First-principles data

CH3CH2I* → CH3CHI* + H* on Mo(110) precovered with 10.7 CO/nm² (supercell area of 1.12 nm²) was studied in harmonic transition-state theory on RPBE//rev-vdW-DF2, where its common logarithm of the reaction probability per surface collision from the gas phase at 300 °C, layer blocking not included equals -34.8.
Within harmonic transition-state theory on optB88-vdW//rev-vdW-DF2, the reaction Ru(dmbd)(CO)3* → Ru(dmbd)(CO)2* + CO* on Al-terminated RuAl(100) precovered with 1.2 dmbd per nm² (1.61 nm² cell, dmbd: 2,3-dimethylbutadiene) (remark: the same calculation in rev-vdW-DF2 missed its lab check on clean surfaces' barriers; the barrier may be far too high, as the path may not begin at the reactant's lowest pose; the saddle has no imaginary mode on a rigid slab; any barrier to entering the layer is left out; may be too fast, as any rise to the separated fragments isn't counted) is found to have a common logarithm of the reaction probability per surface collision from the gas phase at 300 °C, layer blocking not included of -2.3.
CH3CH2I* → CH3CHI* + H* on Ru(0001) already carrying 4.9 × 10¹⁴ I adatoms/cm² (supercell area of 1.02 nm²) was studied in harmonic transition-state theory on rev-vdW-DF2 (remark: this method missed its lab check on clean surfaces' barriers; any barrier to entering the layer is left out), where its common logarithm of the reaction probability per surface collision from the gas phase at 300 °C, layer blocking not included equals -6.0.
the reaction Ir(CH2CHCHCH2)(Cp)* → Ir(CH2CHCCH2)(Cp)* + H* on Ir(111) precovered with 7.4 O per nm² (1.61 nm² cell) was studied in harmonic transition-state theory on optB88-vdW//rev-vdW-DF2 (remark: the same calculation in rev-vdW-DF2 missed its lab check on clean surfaces' barriers; any barrier to entering the layer is left out; may be too fast, as any rise to the separated fragments isn't counted), where its common logarithm of the reaction probability per surface collision from the gas phase at 300 °C, layer blocking not included equals 0.0.
Within harmonic transition-state theory on RPBE//rev-vdW-DF2, the reaction RhF6* → RhF5* + F* on Si-terminated MnP-type RhSi(011) (axes b < a < c) precovered with 3.8 N(CH3)2 per nm² (supercell area of 1.58 nm²) (remark: the layer rearranges into a higher form than its reference, and a lower one may exist; any barrier to entering the layer is left out; may be too fast, as any rise to the separated fragments isn't counted) is found to have a common logarithm of the reaction probability per surface collision from the gas phase at 300 °C, layer blocking not included of 0.0.
the reaction SiH4* → SiH3* + H* on Si-terminated tetragonal MoSi2(112) precovered with 4.8 Cl per nm² (1.24 nm² cell) was studied in harmonic transition-state theory on optB88-vdW//rev-vdW-DF2 (remark: the same calculation in rev-vdW-DF2 missed its lab check on clean surfaces' barriers; the saddle has no imaginary mode on a rigid slab; any barrier to entering the layer is left out), where its common logarithm of the reaction probability per surface collision from the gas phase at 300 °C, layer blocking not included equals -4.4.
Within harmonic transition-state theory on RPBE//rev-vdW-DF2, the reaction Rh(EtCp)(chd)* → Rh(cyclo[C(CHCH3)CHCHCHCH])(chd)* + H* on Rh(211) precovered with 7.3 CO per nm² (1.78 nm² cell, chd: 1,3-cyclohexadiene) (remark: may be too fast, as any rise to the separated fragments isn't counted) is found to have a common logarithm of the reaction probability per surface collision from the gas phase at 300 °C, layer blocking not included of -24.0.
SiH4* → SiH3* + H* on Ru/Si-terminated CsCl-type RuSi(110) with 13.4 O/nm² preadsorbed (supercell area of 0.97 nm²) was studied in harmonic transition-state theory on r²SCAN+rVV10//rev-vdW-DF2 (remark: the same calculation in rev-vdW-DF2 missed its lab check on clean surfaces' barriers; the layer has a lower arrangement that the search missed; the surface itself rearranges; counts from the reactant's rearranged layer; the top may be too high, as its layer is in a higher form than the reactant's; may include a further rebuilding of the surface; DFT didn't follow the whole path; an earlier saddle may be higher), where its common logarithm of the reaction probability per surface collision from the gas phase at 300 °C, layer blocking not included equals -3.9.
Within harmonic transition-state theory on optB88-vdW//rev-vdW-DF2, the reaction IrCl(CO)3* → IrCl(CO)2* + CO* on Si-terminated IrSi(011) (axes b < a < c) precovered with 19.1 Ir per nm² (1.57 nm² cell) (remark: the same calculation in rev-vdW-DF2 missed its lab check on clean surfaces' barriers; may be too fast, as any rise to the separated fragments isn't counted) is found to have a log10 of the reactive sticking coefficient at 300 °C of 0.0.
SiH4(ads) → SiH3(ads) + H(ads) on Si-terminated NiSi2(111), CH2CHCH2-precovered at 5.2 nm⁻² (supercell area of 1.15 nm²) was studied in harmonic transition-state theory on r²SCAN+rVV10//rev-vdW-DF2 (remark: the same calculation in rev-vdW-DF2 missed its lab check on clean surfaces' barriers; the layer has a lower arrangement that the search missed; the surface itself rearranges; the search may have missed a lower arrangement of the layer), where its common logarithm of the reaction probability per surface collision from the gas phase at 300 °C, layer blocking not included equals -12.9.
W(CH3)6* splitting into W(CH3)5* and CH3* on the (112) facet of tetragonal WSi2, Si-terminated, with 14.5 Si per nm² preadsorbed (supercell area of 1.24 nm²) was studied in harmonic transition-state theory on rev-vdW-DF2 (remark: this method missed its lab check on clean surfaces' barriers; the search may have missed a lower arrangement of the layer; may be too fast, as any rise to the separated fragments isn't counted), where its log10 of the reactive sticking coefficient at 300 °C equals -4.4.
Within harmonic transition-state theory on rev-vdW-DF2, the reaction SiCl2* → SiCl* + Cl* on Si-terminated Mo3Si(110) precovered with 14.8 F per nm² (1.35 nm² cell) (remark: this method missed its lab check on clean surfaces' barriers; the layer has a lower arrangement that the search missed; the barrier may be too high, as the path starts above the reactants' lowest state; the surface itself rearranges; counts from the reactant's rearranged layer; the top may be too high, as its layer is in a higher form than the reactant's; may include a further rebuilding of the surface; any barrier to entering the layer is left out; only an estimate, as no saddle converged) is found to have a common logarithm of the reaction probability per surface collision from the gas phase at 300 °C, layer blocking not included of -3.2.
the C54-TiSi2(111) surface step SiH2I2(a) → SiHI2(a) + H(a) (Si-terminated, 3.7 N(CH3)2/nm² preadsorbed) (supercell area of 1.36 nm²) was studied in harmonic transition-state theory on rev-vdW-DF2 (remark: this method missed its lab check on clean surfaces' barriers), where its common logarithm of the reaction probability per surface collision from the gas phase at 300 °C, layer blocking not included equals -8.2.
Within harmonic transition-state theory on rev-vdW-DF2, the reaction Co(iPr-amd)2* → Co(CH3CH(CH3)NC(CH3)NC(CH3)CH3)(iPr-amd)* + H* on Co/Si-terminated CoSi(100) precovered with 1.9 N(CH3)2 per nm² (1.56 nm² cell, iPr-amd: N,N'-diisopropylacetamidinate) (remark: this method missed its lab check on clean surfaces' barriers; the barrier may be far too high, as the path may not begin at the reactant's lowest pose; may be too fast, as any rise to the separated fragments isn't counted) is found to have a common logarithm of the reaction probability per surface collision from the gas phase at 300 °C, layer blocking not included of -3.9.
Within harmonic transition-state theory on RPBE//rev-vdW-DF2, the reaction AlH3(N(CH3)3)* → AlH2(N(CH3)3)* + H* on Al-terminated γ-TiAl(110) precovered with 8.8 CH3 per nm² (supercell area of 1.37 nm²) (remark: the surface itself rearranges; counts from the reactant's rearranged layer; the search may have missed a lower arrangement of the layer; may include a further rebuilding of the surface; the layer is metastable; may be too fast, as any rise to the separated fragments isn't counted) is found to have a common logarithm of the reaction probability per surface collision from the gas phase at 300 °C, layer blocking not included of -12.9.
Within harmonic transition-state theory on rev-vdW-DF2, the reaction Si2Cl6* → SiCl2SiCl3* + Cl* on Si-terminated CoSi2(111) precovered with 3.4 acac per nm² (1.49 nm² cell, acac: acetylacetonate) (remark: this method missed its lab check on clean surfaces' barriers; the layer has a lower arrangement that the search missed; counts from the reactant's rearranged layer; the top may be too high, as its layer is in a higher form than the reactant's; the barrier may be too low, as DFT didn't follow the whole path; may be too fast, as any rise to the separated fragments isn't counted) is found to have a common logarithm of the reaction probability per surface collision from the gas phase at 300 °C, layer blocking not included of -8.8.